Simulation summary

When Ni-vacancy-assisted migration of Ni-site Zn in fcc nickel (path: the lowest for long-range travel) is calculated with RPBE (remark: this method missed its lab check), the Em(ΔV/V0 = -1.5%, hydrostatic strain) is 1.140 eV, the Em(ΔV/V0 = +1.5%, hydrostatic strain) is 1.077 eV, the minimum hopping barrier among orientations at ε_biaxial = -2% in the (111) plane is 1.148 eV, the minimum hopping barrier among orientations at ε_biaxial = +2% in the (111) plane is 1.049 eV, the lowest migration barrier over all orientations with uniaxial stress along [100] giving -1% strain is 1.074 eV and the lowest migration barrier over all orientations with uniaxial stress along [100] giving +1% strain is 1.040 eV.

We ran r2SCAN meta-GGA on diffusion of interstitial Cl in cubic boron arsenide (path: the lowest for long-range travel, charge -1) (remark: not checked against measurements) and found that its Em(ΔV/V0 = -1.5%, hydrostatic strain) is 1.567 eV, its Em(ΔV/V0 = +1.5%, hydrostatic strain) is 1.597 eV, its minimum hopping barrier among orientations at ε_biaxial = -2% in the (001) plane is 1.437 eV, its minimum hopping barrier among orientations at ε_biaxial = +2% in the (001) plane is 1.569 eV, its lowest migration barrier over all orientations with uniaxial stress along [110] giving -1% strain is 1.575 eV and its lowest migration barrier over all orientations with uniaxial stress along [110] giving +1% strain is 1.684 eV.